DFT results

[r²SCAN+rVV10] Pb₄Bi₂O₇ in C2/m, No. 12: Bi EFG Vzz = -52.05 10²¹ V/m², EFG asymmetry parameter η at Bi = 0.20, ²⁰⁹Bi quadrupole coupling constant = 531.08 MHz